Compound & System & Functional & Remark & Result \\
\hline
germanium monolayer on silicon (001)-(2×1), hydrogen-passivated away from the reaction site & reaction Cl* + H* → HCl(g) (recombinative desorption) at neighbouring atoms of two dimers in one row (Ge-Cl and Ge-H), slab model with a 2.36 nm² lateral cell & r2SCAN+rVV10 & - & ZPE(separated products) − ZPE(initial state) -0.06 eV \\
otherwise H-passivated Si(001)-2×1 surface & reaction CH3* + H* → CH4(g) (recombinative desorption) at neighbouring atoms of two dimers in one row (Si-CH3 and Si-H), slab model with a 2.36 nm² lateral cell & r2SCAN+rVV10 & a state with two lone dangling bonds may have a lower, spin-polarized form & ZPE(separated products) − ZPE(initial state) 0.00 eV \\
hydroxyl-covered α-Al2O3(0001) surface bearing 15.3 bridging OH groups nm⁻² & reaction O-H* + BCl3 → O-BCl2* + HCl (first ligand exchange), slab model with a 1.37 nm² lateral cell & r2SCAN+rVV10 & other bonds change too & ZPE correction to the reaction energy, separated reactants → separated products -0.12 eV \\
clean (001) facet of m-HfO2 & etch step (*Cl)3(*O)(*OH)HfCl → the surface without it + HfCl4(g) (HfCl4 leaving; once the site has reacted with 4 HCl), periodic surface cell, 1.06 nm² in area & r2SCAN+rVV10 & the surface is metastable, as it has a lower form & zero-point contribution to ΔE_rxn to the separated products -0.06 eV \\